Formula & Space group & System & Functional & Theoretical band-gap energy [eV] & experimental value \\
\hline
CsRbMnCl4 & I4mm & FM state & PBE0 & 5.14 & - \\
BaSn2PAs & P4mm & - & DFT-HSE06 & 0.00 & - \\
hexagonal delafossite YCuO2 & - & at 6 GPa & DFT-HSE06 & 4.07 & YCuO2 (phase not stated) at ambient pressure: optical gap 3.5 eV \\
In3P2As & P3m1 & ε_biax = -0.5% in the (0001) plane & DFT-HSE06 & 0.99 & - \\
PbZnGeSe4 & I-4 & - & HSE06@PBE & 1.13 & - \\
YInSc2Al2N6 & C2 & uniaxial strain ∥ [010]: -1.6% & RPBE & 1.56 & - \\
InGaSb2 & P3m1 & +2% biaxial strain in the (0001) plane & WC & 0.00 & unstrained Ga0.5In0.5Sb (alloy, F-43m): band gap 0.34 eV \\
cubic SrTiO3 & Pm-3m & -3% uniaxial strain along [111] & DFT-r2SCAN & 2.12 & unstrained SrTiO3 (cubic perovskite, Pm-3m): band gap 3.25 eV \\
h-BN & P63/mmc & at 1.5 GPa & DFT-PBEsol & 3.25 & BN (hexagonal, P63/mmc) at ambient pressure: band gap 6.4 eV (approximate) \\
lanthanum aluminium oxide & I4/mcm & ε_biax = +2% in the (001) plane & DFT-PBE & 3.76 & unstrained LaAlO3 (perovskite): band gap 5.6 eV (d-state bandgap) \\
GeSiN2O & P21 & - & HSE06@PBE & 5.37 & - \\
W2SSe3 & - & sheet & HSE06@PBE & 2.19 & - \\
LaLuIn2O6 & I-42m & - & DFT-r2SCAN & 2.86 & - \\
hawleyite (cadmium monosulfide) & - & uniaxial strain ∥ [001]: -1% & DFT-PBEsol & 0.98 & unstrained CdS (zincblende, F-43m): band gap 2.4 eV (300 K, direct) \\
ordered Mg0.5Zn0.5O & P3m1 & - & r²SCAN+D4 & 2.09 & Mg0.5Zn0.5O (alloy): band gap 4.5 eV (film) \\
In3Ga2Sb2As3 & R3m & - & r²SCAN+D3(BJ) & 0.00 & - \\